Simulation summary

## orthorhombic Mn2FeGe3 (Cmmm, orthorhombic), Ge(Fe)[0] defect, simulation box of 36 atoms
HSE06 results
D(E) averaged from about 0.4 eV below to about 0.4 eV above E_F: 0.344 states/eV per atom
spin polarization around the Fermi energy: 11.89 %
total magnetization of the cell: 46.4 Bohr magnetons
highest spin moment of any atom: 3.324 Bohr magnetons

## Zr3Ti3GeSi2 (P31m), V substituting for Ti, 1 in 9
r2SCAN results
D(E) averaged from about 0.4 eV below to about 0.4 eV above E_F: 0.625 states/eV per atom

## Fe14GaGe (Cmmm), neutral Fe vacancy (site 1 of 6), 32-atom cell
r2SCAN results
D(E) averaged from about 0.4 eV below to about 0.4 eV above E_F: 0.603 states/eV per atom
spin polarization around the Fermi energy: -42.94 %
total magnetization of the cell: 71.08 Bohr magnetons
highest spin moment of any atom: 2.962 Bohr magnetons

## monoclinic Sr3Au2Al7 (C2/m, monoclinic), In(Al) defect (7-fold site), 1 of 21 replaced
PBEsol results
D(E) averaged from about 0.4 eV below to about 0.4 eV above E_F: 0.424 states/eV per atom

## A15 Nb3Au, Sb(Nb) defect, 4.17% Sb-doped
HSE06 results
D(E) averaged from about 0.4 eV below to about 0.4 eV above E_F: 0.831 states/eV per atom

## BaInAuGe2 (I4mm), Sn substituting for Ge, 1 in 10
HSE12s results
D(E) averaged from about 0.4 eV below to about 0.4 eV above E_F: 0.319 states/eV per atom

## monoclinic Pd2As (Cc, monoclinic), Vac(Pd)[0] defect (next to 4 As and 8 Pd), simulation box of 36 atoms
PBEsol results
D(E) averaged from about 0.4 eV below to about 0.4 eV above E_F: 0.373 states/eV per atom

## rhombohedral La6ZrO12 (R-3, rhombohedral), Cu(i)[0] defect, simulation box of 38 atoms
PBEsol results
D(E) averaged from about 0.4 eV below to about 0.4 eV above E_F: 0.693 states/eV per atom
spin polarization around the Fermi energy: -4.28 %
total magnetization of the cell: 0.490 Bohr magnetons
highest spin moment of any atom: 0.075 Bohr magnetons

## tetragonal V5MoFe2 (I4/mmm, tetragonal), Cr(Mo) defect, 1 of 4 replaced
r2SCAN results
D(E) averaged from about 0.4 eV below to about 0.4 eV above E_F: 0.653 states/eV per atom

## triclinic Cu2Ag2Al3 (P1, triclinic)
r2SCAN results
D(E) averaged from about 0.4 eV below to about 0.4 eV above E_F: 0.270 states/eV per atom
alloy formation enthalpy from the R3 parent compounds Ag4Al3 and Cu4Al3: 32.83 meV/atom

## tetragonal SmCoIn5 (P4/mmm, tetragonal), Vac(In)[0] defect (12-fold site), simulation box of 28 atoms
PBEsol results
remark: not the ground state
D(E) averaged from about 0.4 eV below to about 0.4 eV above E_F: 1.588 states/eV per atom
spin polarization around the Fermi energy: 65.80 %
total magnetization of the cell: 22.96 Bohr magnetons
highest spin moment of any atom: 5.605 Bohr magnetons

## Sr2Pd3InGe4 (C222), Sb substituting for Ge (site 2 of 3), 1 in 12
r2SCAN+SOC results
D(E) averaged from about 0.4 eV below to about 0.4 eV above E_F: 0.400 states/eV per atom

## orthorhombic TiWB2 (Amm2, orthorhombic), Vac(W)[0] defect, simulation box of 28 atoms
HSE06 results
D(E) averaged from about 0.4 eV below to about 0.4 eV above E_F: 0.218 states/eV per atom

## tetragonal Au8AgZn5 (I-4, tetragonal), In(Zn) defect (site 1 of 2), 1 of 10 replaced
mTASK results
D(E) averaged from about 0.4 eV below to about 0.4 eV above E_F: 0.244 states/eV per atom

## triclinic GeSi3C3Sn (P1, triclinic), As(C) defect (site 6 of 6), 1 of 12 replaced
rMS-RPBEl results
D(E) averaged from about 0.4 eV below to about 0.4 eV above E_F: 0.143 states/eV per atom

## SrPt2ZnIn (I-4m2), neutral Pt-on-In antisite, 25-atom cell
PBEsol results
D(E) averaged from about 0.4 eV below to about 0.4 eV above E_F: 0.432 states/eV per atom

## MgZr3Rh4 (R-3m), neutral Mg-on-Rh antisite (14-fold site), 32-atom cell
optB86b-vdW results
D(E) averaged from about 0.4 eV below to about 0.4 eV above E_F: 0.745 states/eV per atom

## trigonal Y3Au2Al3 (P31m, trigonal), Ni(Au) defect, 1 of 6 replaced
LDA results
D(E) averaged from about 0.4 eV below to about 0.4 eV above E_F: 0.660 states/eV per atom

## hexagonal IrB3 (P63/mmc, hexagonal), Vac(B)[0] defect (6-fold site), simulation box of 32 atoms
LDA results
D(E) averaged from about 0.4 eV below to about 0.4 eV above E_F: 0.381 states/eV per atom

## triclinic Sr3NiAg (P-1, triclinic), B(i)[0] defect, simulation box of 30 atoms
PBEsol results
D(E) averaged from about 0.4 eV below to about 0.4 eV above E_F: 0.784 states/eV per atom

## tetragonal TbNiBC (P4/nmm, tetragonal), Fe(Ni) defect, 1 of 8 replaced
HSE06 results
D(E) averaged from about 0.4 eV below to about 0.4 eV above E_F: 0.153 states/eV per atom
spin polarization around the Fermi energy: 5.72 %
total magnetization of the cell: 50.2 Bohr magnetons
highest spin moment of any atom: 5.968 Bohr magnetons

## TiPd6Bi (P4/mmm)
r2SCAN+D3(BJ)-ATM results
D(E) averaged from about 0.4 eV below to about 0.4 eV above E_F: 0.492 states/eV per atom

## rhombohedral BiRu3O6 (R3, rhombohedral), Pb(Ru) defect (site 2 of 3), 1 of 9 replaced
r2SCAN results
D(E) averaged from about 0.4 eV below to about 0.4 eV above E_F: 0.573 states/eV per atom

## monoclinic CuSb (P21/m, monoclinic)
HSE06 results
D(E) averaged from about 0.4 eV below to about 0.4 eV above E_F: 0.325 states/eV per atom

## tetragonal TaCu3Zn2 (P4/mmm, tetragonal), Ti(Ta) defect, 1 of 4 replaced
vdW-DF3-opt2 results
D(E) averaged from about 0.4 eV below to about 0.4 eV above E_F: 0.453 states/eV per atom

## trigonal Hf2TaNb3C6 (P-3m1, trigonal), Vac(C)[0] defect (next to 3 Hf and 3 Nb), simulation box of 48 atoms
r2SCAN results
D(E) averaged from about 0.4 eV below to about 0.4 eV above E_F: 0.304 states/eV per atom

## tetragonal Sr2FeAlO6 (P4/mmm, tetragonal), Ge(Al) defect, 1 of 4 replaced
r2SCAN+rVV10 results
remark: doubtful
D(E) averaged from about 0.4 eV below to about 0.4 eV above E_F: 0.234 states/eV per atom
spin polarization around the Fermi energy: -14.92 %
total magnetization of the cell: 14.46 Bohr magnetons

## tetragonal FeIr3 (P4/mmm, tetragonal), Be(Fe) defect, 1 of 8 replaced
r2SCAN results
D(E) averaged from about 0.4 eV below to about 0.4 eV above E_F: 0.907 states/eV per atom
spin polarization around the Fermi energy: -0.29 %
total magnetization of the cell: 3.811 Bohr magnetons
highest spin moment of any atom: 3.232 Bohr magnetons

## cubic Ca3AlO (Pm-3m, cubic), Zn(Ca) defect, 1 of 24 replaced
HSE06 results
D(E) averaged from about 0.4 eV below to about 0.4 eV above E_F: 0.394 states/eV per atom

## SrIn5 (P6/mmm), neutral Sr-on-In antisite (14-fold site), 36-atom cell
r2SCAN+rVV10 results
remark: doubtful
D(E) averaged from about 0.4 eV below to about 0.4 eV above E_F: 0.508 states/eV per atom

## triclinic CoAgCu5 (P1, triclinic), Pd(Cu) defect (next to 1 Ag, 1 Co and 10 Cu), 1 of 20 replaced
HISS results
D(E) averaged from about 0.4 eV below to about 0.4 eV above E_F: 0.220 states/eV per atom
total magnetization of the cell: 0.012 Bohr magnetons
highest spin moment of any atom: 1.991 Bohr magnetons

## L12 Pt3In (Pm-3m), V substituting for In, 1 in 8
r2SCAN results
D(E) averaged from about 0.4 eV below to about 0.4 eV above E_F: 0.609 states/eV per atom